DFT results

Compound, Symmetry, System, Theory, Remark, Theoretical band gap [eV], lab value
BaCa3Ge2, Pmc2_1, "(110) surface plane, film 13.0 angstroms in thickness", HSE06, -, 0.61, -
Ti2NbPd8, C2/m, "(100) surface plane, film 13.2 angstroms in thickness", WC, -, 0.00, -
TiNb2Mo4Al, R-3m, -, HSE06, -, 0.00, -
NbVSn2S6Se2, Cm, -, r2SCAN, doubtful: the gap is so narrow that the bands may be crossed or inverted, 0.03, -
Ni3GeTe2, P63/mmc, -, r²SCAN+rVV10, -, 0.00, -
RbFeMo2O8, P-3, "(10-10) surface plane, film 4.9 angstroms in thickness", r2SCAN, not the ground state; doubtful: the gap is so narrow that the bands may be crossed or inverted, 0.12, -
Li5CuO4, C2/m, -, LDA, -, 1.01, -
Mg4Pt2PdIn, C2/m, -, r²SCAN-L, -, 0.00, -
In2Ga3AlP4Sb2, Cm, -, GW (G₀W₀@HSE06), -, 0.78, -
CaCu2GeSe4, I-42m, "(100) surface plane, film 6.1 angstroms in thickness", HSE06, -, 1.91, -
Pb6Se5Te, P-3m1, -, PBEsol, -, 0.25, -
Hf3PtCu2Zn3, P-62m, "(10-10) surface, 11.8 Å film", HSE06, -, 0.00, -
ScZnIn2, Cmcm, "(001) surface plane, film 9.9 angstroms in thickness", HSE06, -, 0.00, -
CaAl2Se4, I422, -, HISS, -, 4.23, -
Mg3BN3, P63/m, "(0001) surface, 8.9 Å film", HSE06, -, 3.07, -
CdZn4S2Se3, Imm2, "(100) surface, 7.9 Å film", r2SCAN, -, 2.33, -
CaZn2O3, Immm, -, HSE06, -, 2.90, -
Y3PtPd2Sn3, P-62m, "(10-10) surface plane, film 12.9 angstroms in thickness", HSE06, -, 0.00, -
NaCaCoH6, F-43m, -, HSEsol, -, 4.31, -
stannite Cu2CdGeSe4, I-42m, "(100) surface plane, film 14.3 angstroms in thickness", r2SCAN, -, 0.78, "bulk Cu2CdGeSe4 (α, stannite type, I-42m): band gap = 1.2 eV"
YSeO3F, P2_1/m, -, r2SCAN, -, 4.35, -
Zr2CoNiSb2, I-42d, "(110) surface plane, film 8.5 angstroms in thickness", r2SCAN, -, 0.00, -
Ba6Al3InO12, Amm2, -, r2SCAN, -, 1.65, -
Nb2RuTe4, C2/m, -, GAM, -, 0.00, -